| crystal | system | method | remark | segregation energy from a substitutional site in bulk RuAl (negative if bound) (most stable site) [eV] |
|---|---|---|---|---|
| P substituting for Ru at the Σ3 (111)[11̄0] symmetric tilt grain boundary in RuAl with the CsCl structure | one solute atom per 0.62 nm² | DFT (PBEsol) | not checked against measurements | -1.81 |